First-principles data

zinc-blende InP (F-43m), Si on In's site next to interstitial H, charge 0, atom: P with 1 Si at 2.30 Å and 3 In at 2.59 Å, 2.3 Å from the defect; r2SCAN ΔSCF (remark: such values missed their lab check, which had only other elements; one k-point can split like atoms by about 0.3 eV); P 2p BE shift vs. pristine crystal 0.28 eV; P 2p initial-state CLS vs. defect-free bulk 0.25 eV; final-state contribution to the P 2p core-level shift relative to the perfect crystal 0.03 eV
hafnon (HfO4Si), (P_Si–Y_Hf) defect complex, charge 0, atom: P with 4 O at 1.53 to 1.55 Å, part of the defect; PBEsol ΔSCF on r2SCAN geometries (remark: such values missed their lab check, which had only other elements); P 2p core-level shift with respect to P_Si in the +1 charge state -0.43 eV
zinc-blende GaP, (Cd_Ga–V_P) defect complex, charge 0, atom: P with 3 Ga at 2.33 to 2.36 Å and 1 Cd at 2.65 Å, 2.6 Å from the defect; PBEsol ΔSCF on r2SCAN geometries (remark: such values missed their lab check, which had only other elements; one k-point can split like atoms by about 0.3 eV); P 2p BE shift vs. pristine crystal -0.45 eV
zinc-blende SZn, P_S, charge +3, atom: P with 2 S at 2.17 to 2.18 Å and 2 Zn at 2.35 to 2.47 Å, part of the defect; HSE06 ΔSCF on r2SCAN geometries (remark: such values missed their lab check, which had only other elements); P 2p core-level shift with respect to P_S in the -1 charge state 4.83 eV